DFT results

Task: estimate the HSE06 hybrid DFT result for NbRbB2O6 (P-1).
Answer: calculated least direct gap 4.28 eV

Task: estimate the r2SCAN meta-GGA result for Al3Be5B4H (R3m) (NM calculation).
Answer: density 2.37 g/cm³, cohesive energy 4.33 eV/atom and states at Fermi level 0.026 per eV per atom